{"compound": "Si vacancy with added 2 H near the interface of nitrided SiO2 on 4H-SiC(11-20)", "system": "site 2.2 Å into 4H-SiC from slab interface 1", "method": "r²SCAN", "remark": "one site in one model; a nearby site is lower; a lower state of another sort isn't counted; not checked against measurements", "binding energy (positive if bound) relative to 2 separate atoms of interstitial H 6.8 Å into the 4H-SiC (Fermi level at the CBM of 4H-SiC) [eV]": 6.19}